crystal & case & functional & remark & static permittivity perpendicular to c (at fixed strain) & static permittivity along c (at fixed strain) \\
\hline
wurtzite GaN with Ca on 16.7% of the cation sites and Zr on 16.7% of the cation sites & (0001) film at -2% biaxial strain, one quasi-random Ga32Ca8Zr8N48 cell & LDA & not checked against measurements & 11.83 & 13.53 \\
wurtzite ZnO with Na on 25% of the cation sites and In on 25% of the cation sites & stress-free, one quasi-random Zn24Na12In12O48 cell & r²SCAN & not checked against measurements & 12.06 & 12.84 \\
wurtzite Al0.67Sc0.33N carrying Hf on the cation sublattice at 8.33% site occupancy and C on the anion sublattice at 8.33% site occupancy & σ = 0, single SQS configuration, Al28Sc16Hf4C4N44 & LDA & - & 10.77 & 18.16 \\